First-principles data

amorphous C76Si24 (mass density 2.049 g cm⁻³) | r2SCAN+rVV10 (remark: a learned potential made the glass) | modulus of elasticity in tension: 154.050 GPa | average coordination number: 3.235 | mean bond length: 1.708 Å | formation energy E_f: 0.592 eV per atom | P: -5.281 GPa
amorphous 52.6HfO2-42.1SiO2-5.3Nb2O5 (mol%) | r2SCAN+rVV10 (remark: a learned potential made the glass; this method failed its lab check; its conductivities tend to be low) | AF thermal conductivity at 100 K: 0.346 W/(m·K) | AF thermal conductivity at 150 K: 0.465 W/(m·K) | AF thermal conductivity at 200 K: 0.552 W/(m·K) | AF thermal conductivity at 250 K: 0.616 W/(m·K) | AF thermal conductivity at 400 K: 0.730 W/(m·K) | AF thermal conductivity at 500 K: 0.770 W/(m·K)
amorphous Co62B26Si12 | r2SCAN (remark: a learned potential made the glass) | harmonic specific heat at 100 K: 0.219 J/(g K) | harmonic specific heat at 150 K: 0.329 J/(g K) | harmonic specific heat at 200 K: 0.401 J/(g K) | harmonic specific heat at 250 K: 0.449 J/(g K) | harmonic specific heat at 300 K: 0.481 J/(g K) | harmonic specific heat at 400 K: 0.520 J/(g K)
amorphous Hf39La35Zr26 oxynitride with 43% N | r2SCAN (remark: a learned potential made the glass) | static dielectric constant: 26.211
amorphous 76.3SnO2-16.1GeO2-7.5Ga2O3 (mol%) | r2SCAN+rVV10 (remark: a learned potential made the glass) | high-frequency dielectric constant: 4.10 | static dielectric constant: 13.5
amorphous Fe38Co27B24Sc11 | r2SCAN (remark: a learned potential made the glass) | harmonic specific heat at 500 K: 0.524 J/(g K) | harmonic specific heat at 600 K: 0.534 J/(g K)
amorphous Ge46S54 | r2SCAN with HSE06's shift (remark: a learned potential made the glass; this method failed a lab check: Tauc gap, between like materials) | calculated Tauc-plot optical bandgap: 1.208 eV
amorphous Si93Al7 oxynitride with 48% N | r2SCAN+rVV10 (remark: a learned potential made the glass; this method failed its lab check; its conductivities tend to be low) | AF thermal conductivity at 100 K: 0.446 W/(m·K) | AF thermal conductivity at 150 K: 0.690 W/(m·K) | AF thermal conductivity at 200 K: 0.874 W/(m·K) | AF thermal conductivity at 250 K: 1.01 W/(m·K) | AF thermal conductivity at 400 K: 1.26 W/(m·K) | AF thermal conductivity at 500 K: 1.35 W/(m·K)